## the gas-phase ion-pair formation e⁻ + SiOClBr → SiOBr⁺ + Cl⁻ + e⁻
r2SCAN-D4//ωB97X-D3(BJ) results
remark: not checked against measurements
0 K thermochemical limit for the reaction: 9.78 eV

## β-Si3N4 (P63/m), P on N's site, 6h N site, charge +1, 1 unpaired electron, no free-carrier scattering, 1e20 defects/cm³
r2SCAN + T-matrix and Boltzmann transport results
remark: this method missed its lab check on dopants that give free carriers; leaves out scattering by the defect's spin or reorientation; this method makes the pure crystal's conductivity far too high
avg. phonon-defect scattering rate (ΔM only, f = 2 THz): 0.051 ns⁻¹
avg. phonon-defect scattering rate (ΔM only, f = 3 THz): 0.46 ns⁻¹
avg. phonon-defect scattering rate (ΔM only, f = 4 THz): 1.2 ns⁻¹
avg. phonon-defect scattering rate (ΔM only, f = 6 THz): 26 ns⁻¹
avg. phonon-defect scattering rate (ΔM only, f = 8 THz): 36 ns⁻¹
avg. phonon-defect scattering rate (ΔM only, f = 12 THz): 28 ns⁻¹

## RuO(chd)* dissociation to RuO* + chd* on the (0001) surface of ruthenium, chd: 1,3-cyclohexadiene
harmonic transition-state theory on optB88-vdW//rev-vdW-DF2 results
remark: the same calculation in rev-vdW-DF2 missed its lab check on barriers; the barrier may be far too high, as the path may not begin at the reactant's lowest pose; only an estimate, as no saddle converged
log10 of the forward rate coefficient in s⁻¹ at 200 °C: -1.5
log10 of the forward rate coefficient in s⁻¹ at 300 °C: 1.3
log10 of the forward rate coefficient in s⁻¹ at 400 °C: 3.2
log₁₀(k_−1/s⁻¹), reverse step, per site with θ = 1 for each reacting adsorbate, T = 300 °C: 2.1

## bare Cu(111), surface Cu atom (bonded to 9 Cu, and to N of the adsorbate; 0.1 Å above the adsorbate-free surface's top heavy atom) beside intact adsorbed aniline, coverage 1.14 per nm²
r2SCAN ΔSCF on r2SCAN+rVV10 geometries results
remark: its lab check passed, but had no case like this
Cu 2p3/2 BE (vs. E_F, one-point calibration to experiment): 932.54 eV
Cu 2p3/2 CLS relative to the substrate component: -0.26 eV
initial-state term of ΔE_B(Cu 2p3/2) relative to the substrate line: -0.25 eV
final-state component of the Cu 2p3/2 CLS (referenced to the substrate line): -0.01 eV

## a-InGaZnO4 at a low density of 5.24 g/cm³, O atom (bonded to 2 In and 2 Zn; to 2 In and 1 Zn without the defect; 3.40 Å from the defect) at an O vacancy (charge +2; the missing O was bonded to 1 In, 1 Ga and 1 Zn; nearest metals Zn at 2.2 Å, Ga at 3.0 Å, Zn at 3.4 Å, In at 3.4 Å and Zn at 3.4 Å)
LAK on r2SCAN geometries results
remark: such values missed their lab check; a learned potential made the glass; the structure isn't a minimum in HSE06; includes a lasting rearrangement of the glass
¹⁷O quadrupole coupling C_Q (eQV_zz/h): 2.71 MHz

## isolated system of one neutral helium atom and one neutral beryllium atom, lowest unrestricted SCF solution located
scalar-relativistic r2SCAN results
⟨S²⟩ at 1.2 Å: 0.00
⟨S²⟩ at 1.3 Å: 0.00
⟨S²⟩ at 1.4 Å: 0.00
⟨S²⟩ at 1.5 Å: 0.00
⟨S²⟩ at 1.6 Å: 0.00
⟨S²⟩ at 1.8 Å: 0.00

## the reaction Ni(acac)2(g) + 2 SiH3Cl(g) → NiSi2(s) + 2 CH3C(O)CHCCH2(g) + H2(g) + 2 HCl(g) + 2 H2O(g), acac: acetylacetonate
r2SCAN+rVV10//rev-vdW-DF2 results
remark: this method missed its lab check, putting depositions too far uphill
ΔE_el for the reaction: 3.96 eV
Δ_rG at 200 °C, p_i = 1 bar for every gas: 0.81 eV
Δ_rG at 300 °C, p_i = 1 bar for every gas: 0.19 eV
Δ_rG at 400 °C, p_i = 1 bar for every gas: -0.42 eV

## monoclinic HfO2 (P21/c), Ru on Hf's site, charge +2, spin 1, about C1 symmetry, nucleus: O with 1 Ru at 1.85 Å and 2 Hf at 2.25 to 2.26 Å, 1.85 Å from the atom with the most spin
r2SCAN on HSE06 geometries results
C_Q(¹⁷O): -5.38 MHz
Voronoi spin population of the atom: 0.176 electrons

## interstitial H near the interface of SiO2 on Si0.75Ge0.25(001) strained to Si, 3.9 Å into the Si0.75Ge0.25 from interface 2, bonded to 2 Si at charge +1, bonded to 1 Si at charge -1
DFT-r2SCAN results
remark: one site in one model; a metastable level in HSE06; the same calculation in HSE06 missed its lab check
defect transition level (+1/0) above E_V of Si0.75Ge0.25: 0.31 eV
defect transition level (0/-1) above E_V of Si0.75Ge0.25: 0.25 eV

## gaseous RuH(PF3)4⁺, cation of: hydridotetrakis(trifluorophosphine)ruthenium
ωB97M-V//ωB97X-D3(BJ) results
ground-state 2S + 1 value: 1

## L10 TiAl(111) with 8.1 O atoms per nm², deposited at random and annealed, ensemble average over 2 supercells, each 111 Å² in surface area
PBEsol + Boltzmann transport results
remark: the same calculation in r2SCAN missed its lab check on pure metals
1 - p (0 for a specular surface): 0.846
surface-scattering contribution to the resistivity–thickness product per surface, thick-film limit, averaged over current directions: 15.03 μΩ cm nm
(ρ_film − ρ_0)·t/2 for a thick film with two identical surfaces, j ∥ [1-10]: 11.46 μΩ cm nm
(ρ_film − ρ_0)·t/2 for a thick film with two identical surfaces, j ∥ [11-2]: 18.60 μΩ cm nm

## quartz (SiO2) (P3221), pair made of a vacant O site and Si-site Zr, charge 0, atom: Zr with 3 O at 1.92 to 1.94 Å, part of the defect
HSE06 ΔSCF on r2SCAN geometries results
remark: such values missed their lab check, which had only other elements
Zr 3d core-level shift with respect to Zr_Si in the 0 charge state: -0.24 eV